Computed values

## monoclinic W2Pt2S3Se5 (Pm, monoclinic)
r2SCAN+rVV10 results
power reflection coefficient at 589 nm: 41.78 %
optical constant n at 589 nm: 3.970
extinction coefficient at 589 nm: 1.604
optical constant n at 193 nm: 2.061
extinction coefficient at 193 nm: 1.855

## tetragonal USb2 (P4/nmm, tetragonal), +1.5% strain along [100], no Poisson relaxation
DFT (PBEsol) results
power reflection coefficient at 589 nm: 54.76 %
optical constant n at 589 nm: 3.479
extinction coefficient at 589 nm: 3.271
optical constant n at 193 nm: 1.274
extinction coefficient at 193 nm: 2.725

## tetragonal TaNi6Cd (P4/mmm, tetragonal)
BEEF-vdW results
power reflection coefficient at 589 nm: 62.75 %
optical constant n at 589 nm: 3.073
extinction coefficient at 589 nm: 4.051
optical constant n at 193 nm: 1.277
extinction coefficient at 193 nm: 1.850

## TiW3S6Se2 (R-3m)
TASK results
power reflection coefficient at 589 nm: 29.30 %
optical constant n at 589 nm: 1.760
extinction coefficient at 589 nm: 1.530
optical constant n at 193 nm: 2.091
extinction coefficient at 193 nm: 1.936

## orthorhombic Pb2CdSnS4 (Pmm2, orthorhombic)
SCAN results
power reflection coefficient at 589 nm: 44.20 %
optical constant n at 589 nm: 4.419
extinction coefficient at 589 nm: 1.520
optical constant n at 193 nm: 1.075
extinction coefficient at 193 nm: 1.687

## trigonal Hf2Ni4ZnGa (P-3m1, trigonal)
DFT (PBEsol) results
power reflection coefficient at 589 nm: 47.58 %
optical constant n at 589 nm: 2.703
extinction coefficient at 589 nm: 2.630
optical constant n at 193 nm: 1.369
extinction coefficient at 193 nm: 2.259

## Sr2TcO4 (I4/mmm)
r2SCAN+rVV10 results
power reflection coefficient at 589 nm: 0.254 %
optical constant n at 589 nm: 1.039
extinction coefficient at 589 nm: 0.095
optical constant n at 193 nm: 2.245
extinction coefficient at 193 nm: 0.740

## Rb2LaYO4 (P2/m)
HSE06+BSE results
power reflection coefficient at 589 nm: 10.24 %
optical constant n at 589 nm: 1.941

## tetragonal Pt3AgCd2 (P4/mmm, tetragonal)
r2SCAN meta-GGA results
power reflection coefficient at 589 nm: 56.78 %
optical constant n at 589 nm: 2.416
extinction coefficient at 589 nm: 3.270
optical constant n at 193 nm: 1.345
extinction coefficient at 193 nm: 1.648

## 1T-PdSe2, +2% strain applied along the [1-100] axis
r2SCAN-L results
power reflection coefficient at 589 nm: 69.64 %
optical constant n at 589 nm: 2.589
extinction coefficient at 589 nm: 4.607
optical constant n at 193 nm: 1.666
extinction coefficient at 193 nm: 0.795

## Hf4SnC3 (P63/mmc)
TPSS results
power reflection coefficient at 589 nm: 52.24 %
optical constant n at 589 nm: 3.318
extinction coefficient at 589 nm: 3.024
optical constant n at 193 nm: 1.769
extinction coefficient at 193 nm: 1.961

## trigonal AlAsSiS (P3m1, trigonal), under biaxial strain of +1% in the (0001) plane, other dimensions fixed
HSE06+BSE results
power reflection coefficient at 589 nm: 26.88 %
optical constant n at 589 nm: 3.153